Simulation summary

Be3Hg2Si5As10 (space group I-4, tetragonal) was studied in r2SCAN+rVV10, where its net magnetization equals 0.00 μB/atom. Within r2SCAN+rVV10, MgSnTe2 (space group P-3m1, trigonal) is found to have a net magnetization of 0.00 μB/atom. Within r2SCAN, Ca4ThGe3 (space group P-31m, trigonal) is found to have a net magnetization of 0.00 μB/atom. Within r2SCAN, KIn4 (space group I4/mmm) is found to have a net magnetization of 0.00 μB/atom. CsIr2O6 (space group Fd-3m, cubic) was studied in r2SCAN (remark: the magnetic order is undecided), where its net magnetization equals 0.00 μB/atom. YRh2As (space group Pnma, orthorhombic) was studied in r2SCAN+rVV10, where its net magnetization equals 0.00 μB/atom. Ca12Cr11TaO48 (space group C222) was studied in r2SCAN+U (remark: the magnetic order is undecided), where its net magnetization equals 0.01 μB/atom. Ca2OsO6 (space group P4_2/mnm, tetragonal) was studied in r2SCAN, where its net magnetization equals 0.00 μB/atom. Within r2SCAN, Ni2Pt (space group Amm2, orthorhombic) (remark: the magnetic order is undecided) is found to have a net magnetization of 0.61 μB/atom. Ba12Mg2ZrAs8Te4 (space group P2) was studied in r2SCAN+rVV10, where its net magnetization equals 0.00 μB/atom. Mn7CrSi16O40 (space group P1, triclinic) was studied in r2SCAN+U (remark: the magnetic order is undecided), where its net magnetization equals 0.14 μB/atom. Ta4IrC3 (space group P6_3/mmc, hexagonal) was studied in r2SCAN, where its net magnetization equals 0.00 μB/atom.